Within r²SCAN, YbPt2B (space group P6222) is found to have a nearest neighbours (Pt–B) of 2.09 Å and a nearest neighbours (Yb–B) of 2.98 Å.

Within r²SCAN, the barium gold gallium germanide BaAu6Ga2Ge2 (space group P-1) is found to have a nearest neighbours (Au–Ga) of 2.54 Å, a nearest neighbours (Au–Ge) of 2.59 Å and a nearest neighbours (Ba–Au) of 3.49 Å.